transition-state theory with Eckart tunneling on ωB97M-V//ωB97X-D3(BJ) predicts that the gas-phase protolysis RuCp2 + PH3 → Ru(PH2)Cp + CpH (remark: this method missed its lab check on rates; another path may be far faster) has a log10 of the reaction probability per collision (100 °C, high-pressure limit) of -33.2, a log10 of the reaction probability per collision (200 °C, high-pressure limit) of -26.8, a log10 of the reaction probability per collision (300 °C, high-pressure limit) of -22.7 and a log10 of the reaction probability per collision (400 °C, high-pressure limit) of -19.8. transition-state theory with Eckart tunneling on ωB97M-V//ωB97X-D3(BJ) predicts that Hf(N(CH3)2)4 + Si2H6 → HfH(N(CH3)2)3 + CH3N(CH3)SiH2SiH3 (gas phase) (remark: not checked against measurements) has a log10 of the reaction probability per collision (100 °C, high-pressure limit) of -9.4, a log10 of the reaction probability per collision (200 °C, high-pressure limit) of -8.8, a log10 of the reaction probability per collision (300 °C, high-pressure limit) of -8.4 and a log10 of the reaction probability per collision (400 °C, high-pressure limit) of -8.1. transition-state theory with Eckart tunneling on ωB97M-V//ωB97X-D3(BJ) gives the gas-phase protolysis SiH3N(CH3)2 + (CH3)2NNH2 → SiH2(N(CH3)2)(NHN(CH3)2) + H2 (remark: this method missed its lab check on rates) a log10 of the reaction probability per collision (100 °C, high-pressure limit) of -26.0, a log10 of the reaction probability per collision (200 °C, high-pressure limit) of -22.1, a log10 of the reaction probability per collision (300 °C, high-pressure limit) of -19.5 and a log10 of the reaction probability per collision (400 °C, high-pressure limit) of -17.7. transition-state theory with Eckart tunneling on ωB97M-V//ωB97X-D3(BJ) gives gas-phase abstraction from Ta(CH3)3Cl2 by NH2 to form Ta(CH2)(CH3)2Cl2 and NH3 (remark: not checked against measurements) a log10 of the reaction probability per collision (100 °C, high-pressure limit) of -7.3, a log10 of the reaction probability per collision (200 °C, high-pressure limit) of -6.7, a log10 of the reaction probability per collision (300 °C, high-pressure limit) of -6.3 and a log10 of the reaction probability per collision (400 °C, high-pressure limit) of -5.9. transition-state theory with Eckart tunneling on ωB97M-V//ωB97X-D3(BJ) predicts that the gas-phase ligand exchange Si(CH3)4 + GeH4 → SiH(CH3)3 + GeH3CH3 (remark: not checked against measurements) has a log10 of the reaction probability per collision (100 °C, high-pressure limit) of -51.3, a log10 of the reaction probability per collision (200 °C, high-pressure limit) of -41.2, a log10 of the reaction probability per collision (300 °C, high-pressure limit) of -34.6 and a log10 of the reaction probability per collision (400 °C, high-pressure limit) of -30.0. transition-state theory with Eckart tunneling on ωB97M-V//ωB97X-D3(BJ) gives the gas-phase abstraction Al(CH3CH(CH3)O)(CH3)2 + CF3 → Al(CH3CH(CH2)O)(CH3)2 + CHF3 a log10 of the reaction probability per collision (100 °C, high-pressure limit) of -8.7, a log10 of the reaction probability per collision (200 °C, high-pressure limit) of -8.2, a log10 of the reaction probability per collision (300 °C, high-pressure limit) of -7.8 and a log10 of the reaction probability per collision (400 °C, high-pressure limit) of -7.5. transition-state theory with Eckart tunneling on ωB97M-V//ωB97X-D3(BJ) gives the abstraction reaction Cl + Rh(Me-amd)(CO)2 → HCl + Rh(CH3NC(CH2)NCH3)(CO)2 (gas phase) (Me-amd: N,N'-dimethylacetamidinate) (remark: not checked against measurements; overstated, as the saddle lies below the reactants; the pair may be trapped as a complex) a log10 of the reaction probability per collision (100 °C, high-pressure limit) of -0.9, a log10 of the reaction probability per collision (200 °C, high-pressure limit) of -1.4, a log10 of the reaction probability per collision (300 °C, high-pressure limit) of -1.7 and a log10 of the reaction probability per collision (400 °C, high-pressure limit) of -1.9. transition-state theory with Eckart tunneling on ωB97M-V//ωB97X-D3(BJ) gives the gas-phase protolysis ScCp2Cl + HCOOH → Sc(HCOO)Cp2 + HCl (remark: this method missed its lab check on rates; overstated, as the saddle lies below the reactants) a log10 of the reaction probability per collision (100 °C, high-pressure limit) of -2.8, a log10 of the reaction probability per collision (200 °C, high-pressure limit) of -3.5, a log10 of the reaction probability per collision (300 °C, high-pressure limit) of -4.0 and a log10 of the reaction probability per collision (400 °C, high-pressure limit) of -4.2. transition-state theory with Eckart tunneling on ωB97M-V//ωB97X-D3(BJ) predicts that the protonolysis reaction Ga(C2H5)3(g) + PH3(g) → Ga(C2H5)2(PH2)(g) + C2H6(g) (remark: this method missed its lab check on rates) has a log10 of the reaction probability per collision (100 °C, high-pressure limit) of -19.0, a log10 of the reaction probability per collision (200 °C, high-pressure limit) of -16.1, a log10 of the reaction probability per collision (300 °C, high-pressure limit) of -14.0 and a log10 of the reaction probability per collision (400 °C, high-pressure limit) of -12.5. transition-state theory with Eckart tunneling on ωB97M-V//ωB97X-D3(BJ) predicts that the formation of GeH3SiCl3 from SiHCl3 and GeH2 via gas-phase insertion (remark: this method missed its lab check on rates; a lower saddle may exist; overstated, as the saddle lies below the reactants; may be far slower at low pressure) has a log10 of the reaction probability per collision (100 °C, high-pressure limit) of -4.2, a log10 of the reaction probability per collision (200 °C, high-pressure limit) of -4.2, a log10 of the reaction probability per collision (300 °C, high-pressure limit) of -4.2 and a log10 of the reaction probability per collision (400 °C, high-pressure limit) of -4.2. transition-state theory with Eckart tunneling on ωB97M-V//ωB97X-D3(BJ) gives the gas-phase silylation YCp3 + SiH4 → Y(SiH3)Cp2 + CpH (remark: not checked against measurements) a log10 of the reaction probability per collision (100 °C, high-pressure limit) of -22.8, a log10 of the reaction probability per collision (200 °C, high-pressure limit) of -18.7, a log10 of the reaction probability per collision (300 °C, high-pressure limit) of -16.1 and a log10 of the reaction probability per collision (400 °C, high-pressure limit) of -14.2. transition-state theory with Eckart tunneling on ωB97M-V//ωB97X-D3(BJ) (ωB97X-V for some structures) predicts that the gas-phase protolysis Ru(Me-amd)2(CO)2 + (CH3)3CNH2 → Ru((CH3)3CNH)(Me-amd)(CO)2 + HMe-amd (HMe-amd: N,N'-dimethylacetamidine, Me-amd: N,N'-dimethylacetamidinate) (remark: this method missed its lab check on rates; in ωB97M-V at 300 °C it's limited by the products' separation, so only an upper bound; overstated, as the saddle lies below the reactants; a second search found a slower path, over a saddle) has a log10 of the reaction probability per collision (100 °C, high-pressure limit) of -14.9, a log10 of the reaction probability per collision (200 °C, high-pressure limit) of -11.5, a log10 of the reaction probability per collision (300 °C, high-pressure limit) of -9.2 and a log10 of the reaction probability per collision (400 °C, high-pressure limit) of -7.7. transition-state theory with Eckart tunneling on ωB97M-V//ωB97X-D3(BJ) predicts that the gas-phase protolysis AlH(CH3)2 + H2O2 → AlH(CH3)(OOH) + CH4 (remark: this method missed its lab check on rates; overstated, as the saddle lies below the reactants) has a log10 of the reaction probability per collision (100 °C, high-pressure limit) of -4.5, a log10 of the reaction probability per collision (200 °C, high-pressure limit) of -4.6, a log10 of the reaction probability per collision (300 °C, high-pressure limit) of -4.6 and a log10 of the reaction probability per collision (400 °C, high-pressure limit) of -4.6. transition-state theory with Eckart tunneling on ωB97M-V//ωB97X-D3(BJ) (ωB97X-V for some structures) predicts that the gas-phase ligand-exchange reaction MoBr4 + Al(CH3)3 → Mo(CH3)Br3 + Al(CH3)2Br (remark: not checked against measurements; in ωB97M-V at 300 °C it's limited by collisions, so only an upper bound; one step's saddle wasn't found in DFT; overstated, as the saddle lies below the reactants) has a log10 of the reaction probability per collision (100 °C, high-pressure limit) of 0.0, a log10 of the reaction probability per collision (200 °C, high-pressure limit) of 0.0, a log10 of the reaction probability per collision (300 °C, high-pressure limit) of -0.1 and a log10 of the reaction probability per collision (400 °C, high-pressure limit) of -0.4. transition-state theory with Eckart tunneling on ωB97M-V//ωB97X-D3(BJ) gives the gas-phase oxidative addition Ru(chd)(CO)2 + H2S → RuH(chd)(SH)(CO)2 (chd: 1,3-cyclohexadiene) (remark: this method missed its lab check on rates; overstated, as the saddle lies below the reactants; may be far slower at low pressure) a log10 of the reaction probability per collision (100 °C, high-pressure limit) of -0.9, a log10 of the reaction probability per collision (200 °C, high-pressure limit) of -1.7, a log10 of the reaction probability per collision (300 °C, high-pressure limit) of -2.2 and a log10 of the reaction probability per collision (400 °C, high-pressure limit) of -2.6. transition-state theory with Eckart tunneling on ωB97M-V//ωB97X-D3(BJ) gives the protonolysis reaction SnCl3F(g) + HF(g) → SnCl2F2(g) + HCl(g) (remark: this method missed its lab check on rates) a log10 of the reaction probability per collision (100 °C, high-pressure limit) of -11.7, a log10 of the reaction probability per collision (200 °C, high-pressure limit) of -10.1, a log10 of the reaction probability per collision (300 °C, high-pressure limit) of -9.0 and a log10 of the reaction probability per collision (400 °C, high-pressure limit) of -8.3. transition-state theory with Eckart tunneling on ωB97M-V//ωB97X-D3(BJ) predicts that the gas-phase ligand exchange MoCp2Cl2 + Si2H6 → MoHCp2Cl + SiH3SiH2Cl (remark: not checked against measurements) has a log10 of the reaction probability per collision (100 °C, high-pressure limit) of -23.6, a log10 of the reaction probability per collision (200 °C, high-pressure limit) of -19.9, a log10 of the reaction probability per collision (300 °C, high-pressure limit) of -17.4 and a log10 of the reaction probability per collision (400 °C, high-pressure limit) of -15.7. transition-state theory with Eckart tunneling on ωB97M-V//ωB97X-D3(BJ) gives the gas-phase protolysis Pt(CH3)3Cp + N2H4 → Pt(NH2NH)(CH3)2Cp + CH4 (remark: this method missed its lab check on rates) a log10 of the reaction probability per collision (100 °C, high-pressure limit) of -30.4, a log10 of the reaction probability per collision (200 °C, high-pressure limit) of -25.4, a log10 of the reaction probability per collision (300 °C, high-pressure limit) of -22.0 and a log10 of the reaction probability per collision (400 °C, high-pressure limit) of -19.5. transition-state theory with Eckart tunneling on ωB97M-V//ωB97X-D3(BJ) (ωB97X-V for some structures) predicts that gas-phase Ni(acac)2 + HI → Ni(acac)I + Hacac (Hacac: acetylacetone (enol), acac: acetylacetonate) (remark: this method missed its lab check on rates; a ground state's spin is unsure; overstated, as the saddle lies below the reactants) has a log10 of the reaction probability per collision (100 °C, high-pressure limit) of -2.4, a log10 of the reaction probability per collision (200 °C, high-pressure limit) of -2.7, a log10 of the reaction probability per collision (300 °C, high-pressure limit) of -2.9 and a log10 of the reaction probability per collision (400 °C, high-pressure limit) of -3.0. transition-state theory with Eckart tunneling on ωB97M-V//ωB97X-D3(BJ) gives the protonolysis reaction Ga(C2H5)(CH3O)2(g) + CH3OH(g) → Ga(CH3O)3(g) + C2H6(g) (remark: this method missed its lab check on rates) a log10 of the reaction probability per collision (100 °C, high-pressure limit) of -13.9, a log10 of the reaction probability per collision (200 °C, high-pressure limit) of -12.3, a log10 of the reaction probability per collision (300 °C, high-pressure limit) of -11.1 and a log10 of the reaction probability per collision (400 °C, high-pressure limit) of -10.3. transition-state theory with Eckart tunneling on ωB97M-V//ωB97X-D3(BJ) gives the gas-phase ligand exchange Ru(CH3)Cp(CO)2 + AlCl3 → RuCpCl(CO)2 + Al(CH3)Cl2 (remark: not checked against measurements) a log10 of the reaction probability per collision (100 °C, high-pressure limit) of -9.5, a log10 of the reaction probability per collision (200 °C, high-pressure limit) of -8.7, a log10 of the reaction probability per collision (300 °C, high-pressure limit) of -8.2 and a log10 of the reaction probability per collision (400 °C, high-pressure limit) of -7.8. transition-state theory with Eckart tunneling on ωB97M-V//ωB97X-D3(BJ) predicts that the protonolysis reaction SiH2Cl2(g) + PH3(g) → PH2SiH2Cl(g) + HCl(g) (remark: this method missed its lab check on rates) has a log10 of the reaction probability per collision (100 °C, high-pressure limit) of -25.8, a log10 of the reaction probability per collision (200 °C, high-pressure limit) of -21.1, a log10 of the reaction probability per collision (300 °C, high-pressure limit) of -18.0 and a log10 of the reaction probability per collision (400 °C, high-pressure limit) of -15.8. transition-state theory with Eckart tunneling on ωB97M-V//ωB97X-D3(BJ) predicts that the gas-phase protolysis RuH(O)F3 + H2 → RuH2(O)F2 + HF (remark: this method missed its lab check on rates; a species has a lower, rearranged form) has a log10 of the reaction probability per collision (100 °C, high-pressure limit) of -18.4, a log10 of the reaction probability per collision (200 °C, high-pressure limit) of -15.2, a log10 of the reaction probability per collision (300 °C, high-pressure limit) of -13.2 and a log10 of the reaction probability per collision (400 °C, high-pressure limit) of -11.7. transition-state theory with Eckart tunneling on ωB97M-V//ωB97X-D3(BJ) gives the gas-phase silylation Sc(Me-amd)Cp2 + Si2H6 → Sc(SiH3)Cp2 + SiH3N(C(CH3)(NCH3))(CH3) (Me-amd: N,N'-dimethylacetamidinate) (remark: not checked against measurements; part of the path wasn't followed, so the barrier may be higher) a log10 of the reaction probability per collision (100 °C, high-pressure limit) of -20.8, a log10 of the reaction probability per collision (200 °C, high-pressure limit) of -18.0, a log10 of the reaction probability per collision (300 °C, high-pressure limit) of -16.2 and a log10 of the reaction probability per collision (400 °C, high-pressure limit) of -15.0.